{"formula": "a-InGaZnO4 cooled at a rate of 3 × 10¹² K/s", "case": "O atom (bonded to 1 Ga and 3 Zn; to 1 Ga and 2 Zn without the defect; 3.75 Å from the defect) at an O vacancy (charge +2; the missing O was bonded to 1 In, 1 Ga and 1 Zn; nearest metals Zn at 2.2 Å, Ga at 2.5 Å, In at 2.7 Å, Ga at 3.2 Å and In at 3.4 Å)", "xc": "LAK on r2SCAN geometries", "remark": "such values missed their lab check; a learned potential made the glass", "quadrupole coupling C_Q of ¹⁷O [MHz]": 4.05}
{"formula": "gas-phase dissociative ionization e⁻ + AlMe2(SiH3) → AlMe2⁺ + SiH3 + 2 e⁻", "xc": "r2SCAN-D4//ωB97X-D3(BJ)", "remark": "not checked against measurements", "thermochemical threshold energy at 0 K [eV]": 9.06}